DFT results

r2SCAN with spin–orbit coupling gives ZnB2S4O16 [P21/c] a valence spin splitting of 0.00 meV, a valence spin splitting coefficient α of 0.00 eV Å, a conduction spin splitting of 0.00 meV and a conduction spin splitting coefficient α of 0.00 eV Å.
r2SCAN gives monoclinic La2Nb3Si4 [P21/c] a calculated band gap of 0.0 eV.
r2SCAN predicts that tetragonal MgHf3Ru2 [P4/mmm] has a mean interband ε2 from 800 to 2500 nm of 33.
r2SCAN predicts that tetragonal CrFeIr6 [P4/mmm] has a plasma frequency of 5.41 eV, a rms Fermi velocity of 4.34 ×10⁵ m/s, a resistivity times mean free path of 8.19 ×10⁻¹⁶ Ω m², a lowest plasma frequency of 5.11 eV, a highest plasma frequency of 5.56 eV and a resistivity times mean free path along best axis of 8.01 ×10⁻¹⁶ Ω m².
r2SCAN gives cubic LiFePt6 [Fm-3m] a magnetisation of 0.44 T and a spin polarisation at Fermi level of 8 %.
r2SCAN predicts that monoclinic MnNi4Zn [C2/m] has a quadrupole coupling size (Zn) of 1.92 MHz and a highest NQR line (Zn) of 0.533 MHz.
r2SCAN+rVV10 gives Ag2ZnAuCl6 [P1] a distance to the next valence band of its spin of 0.60 eV.
r2SCAN+U shifted to the HSE06 gap gives orthorhombic Co6OF11 [Amm2] a refractive index at long wavelengths of 1.68, an electronic permittivity of 2.81, a refractive index at 589 nm of 1.74, a birefringence at long wavelengths of 0.243, a birefringence at 589 nm of 0.353 and a Abbe number of 9.6.